Computed values

According to r²SCAN+rVV10, triclinic C₇H₃NF₂ [P1̄, #2] has a hull distance of 376 meV per atom, an atomisation energy per atom of 5.42 eV atom⁻¹ and a theoretical density of 1.63 g/cm³.